formula, symmetry, system, lab value, method, remark, result
Ti2Ag, I4/mmm, "(110) surface, slab thickness = 10.4 Å", -, PBE, -, surface energy per unit area 1.8 J/m²
BeZnO2, I-42d, "(110) surface, slab thickness = 4.5 Å", -, HSE06@PBE, -, conduction band minimum below the vacuum level 3.2 eV
wurtzite aluminium antimonide, -, "(11-20) surface, slab thickness = 10.9 Å", AlSb (phase not stated): ionisation energy = 5.22 eV (photothreshold), MS2, -, IP 5.2 eV
L21 Co2CrSi, -, "(110) surface, slab thickness = 4.0 Å", -, PET-OMat-S (machine-learned potential), -, surface energy per unit area 2.2 J/m²
AgCu2Sn, Cmcm, "(001) surface, slab thickness = 8.8 Å", -, r2SCAN, -, surface energy per unit area 0.9 J/m²
SiTiN2, R-3m, "(11-20) surface, slab thickness = 8.3 Å", -, LDA, -, E_vac − EF 4.5 eV
LaAgZnAs2, P3m1, "Au_Ag, 1 out of 6", -, BLYP+D3, doubtful: it includes the strain energy of another functional's geometry, substitution energy 0.3 eV
B20 nickel monosilicide, P213, "(001) surface, slab thickness = 8.9 Å", -, r2SCAN, -, density of states within about 0.2 eV of the Fermi energy 0.277 states/eV per atom
GaS, -, "Sb substituting for S in a sheet, 1 in 18", -, PBE, -, maximum atom-resolved spin moment 0.156 μB
4H-stannic sulfide, P63mc, -, "a = 3.65, c = 11.8 Å (berndtite-4H); SnS2 (hexagonal, P-3m1): density = 4.5 g/cm³", PBE+D3(BJ), -, cell parameter a 3.663 angstrom; length of lattice vector c 11.62 angstrom; theoretical density 4.498 g/cm3; mean nearest-neighbour distance 2.579 angstrom; average layer spacing d_avg 5.809 angstrom
Zr5Al2C3, C2/m, "V_C[0] (site 2 of 2), 30-atom simulation cell", -, PBE, -, density of states within about 0.4 eV of the Fermi energy 0.427 states/eV per atom
SrPd2As2, I4/mmm, "(100) surface, slab thickness = 4.4 Å", -, r2SCAN, doubtful: it includes the strain energy of another functional's geometry, surface energy per unit area 0.8 J/m²
HgLi3, Fm-3m, "(110) surface, 9.2 Å film", -, r2SCAN, -, E_vac − EF 3.3 eV
K3AgCrSeO8, P3m1, -, -, r2SCAN, doubtful: it includes the strain energy of another functional's geometry, K3AgCr2O8–K3AgSe2O8 mixing energy (P-3m1 endmembers as reference) 0.130 meV per atom
L12 TiZn3, Pm-3m, "(111) surface, 4.5 Å film", -, revPBE, -, E_vac − EF 3.7 eV
Cd3HgTe4, P-43m, -, -, MACE-MPA-0 (machine-learned potential), -, max. Γ phonon freq. (computed cell) 128.2 cm^-1; CdTe–HgTe mixing energy (F-43m endmembers as reference) 0.915 meV per atom
AlP, Imm2, "As substituting for P, under -1% of biaxial strain in the (110) plane, 1 in 16", -, PBEsol, -, substitution energy 0.4 eV
TaW, P2/m, "(010) surface, slab thickness = 15.9 Å", -, PBEsol, -, surface energy per unit area 3.1 J/m²
α-cristobalite silicon(IV) oxide, P41212, "(100) surface, slab thickness = 7.6 Å", "SiO2 (amorphous): mean surface energy = 0.259 J/m² (296 K, heat of solution)", rigid-ion Morse (force field), -, surface energy per unit area 1.6 J/m²
L11 PtPd, R-3m, -, -, PET-OMat-S (machine-learned potential), -, V/N 15 A^3/atom
Mo3InTe3, P63/m, -, -, PET-OMAD-S (machine-learned potential), -, second-order elastic constant C44 25.02 GPa; Voigt-Reuss-Hill Poisson ratio ν_VRH 0.241; longitudinal wave speed cL in a polycrystal 3.011 km/s; polycrystalline transverse sound velocity 1.760 km/s; Debye temperature from elastic constants 199.6 K
Cd3TeSe2, Cm, -, -, PBEsol, -, V/N 30 A^3/atom
CaCH2O3Cl, C2/m, "Mg substituting for Ca, 1 in 4", -, vdW-DF-cx, doubtful: it includes the strain energy of another functional's geometry, substitution energy 2.1 eV
Zr3SiO8, P-43m, "Ga_Si, 1 out of 4", -, PBEsol, -, total spin moment per cell 0.999 μB; maximum atom-resolved spin moment 0.041 μB